dehydrated amorphous SiO2 surface exposing strained silicon atoms and bearing 1.4 free OH groups per square nanometer, Si atom (in HI2Si; bonded to H and 2 I, and to O of the surface) of reacted SiH2I2 (split into HI2Si (on O) and H (on Si)), adsorbed at an areal density of 0.69/nm² by HSE06 ΔSCF on r2SCAN+rVV10 geometries (remark: its lab check passed, but had no case like this; one small patch, and a learned potential made the glass; the surface is metastable, as it has a lower form; other products may be lower) => core-level Si 2p3/2 binding energy (from the vacuum level of the adsorbate-free surface, calibrated to one measured line) 108.00 eV, core-level Si 2p3/2 binding-energy shift (relative to the substrate's own line) -0.85 eV
a-InGaZnO4 with an OH site density of 6.9 sites/nm², reaction O-H* + Hf(NMe2)4 → O-Hf(NMe2)3* + HNMe2 (Hf(NMe2)4 = tetrakis(dimethylamido)hafnium) at a full inhibitor layer of aniline (bound by aniline + OH* → C6H6N* + H2O; 4.3 per nm²), 1.16 nm² of surface per supercell by HSE06-D3(BJ)//r2SCAN+rVV10 (remark: not checked against measurements; a higher saddle may lie on the way; its electronic state is in doubt; may be too low, as electrons probably enter the slab's coarsely sampled conduction band; one patch of a glass that a learned potential made; the slab has a lower form) => transition-state energy (relative to the separated reactants) 3.46 eV, activation barrier (from the adsorbed state) 4.32 eV, shift of the transition-state energy by the inhibitor (inhibited less uninhibited surface, each at its best site) 5.42 eV
SiC (F-43m, no. 216), C primary knock-on atom (PKA), PKA bonded to 4 Si, 184-atom supercell, T = 0 K, recoil about 3° off [-1-1-1] and 3° from the direction to a bonded neighbor, impact parameter 0.1 Å with the Si atom 1.9 Å ahead, single trajectory at a PKA energy of 46.9 eV by RPBE on r2SCAN geometries (remark: not checked against measurements) => potential energy over the perfect crystal's (at the trajectory's highest frame) 36.75 eV
Si, oxygen-hydrogen pair (O_i–H_i), net charge +1 e by r²SCAN (remark: such values missed their lab check; one k-point can split like atoms by about 0.3 eV; the frozen core may make Si's shifts 10 to 20% too large) => initial-state Si 2p binding-energy shift from the perfect crystal (mean over 2 atoms 3.9 Å from the defect's centre, the lower in value of 2 sorts there) 0.07 eV, initial-state Si 2p binding-energy shift from the perfect crystal (mean over 2 atoms 3.9 Å from the defect's centre, the higher in value of 2 sorts there) 0.37 eV, initial-state Si 2p binding-energy shift from the perfect crystal (one atom 4.1 Å from the defect's centre) 0.32 eV, initial-state Si 2p binding-energy shift from the perfect crystal (one atom 4.3 Å from the defect's centre) 0.33 eV, initial-state Si 2p binding-energy shift from the perfect crystal (one atom 4.4 Å from the defect's centre, the lower in value of 2 sorts there) 0.18 eV, initial-state Si 2p binding-energy shift from the perfect crystal (one atom 4.4 Å from the defect's centre, the higher in value of 2 sorts there) 0.33 eV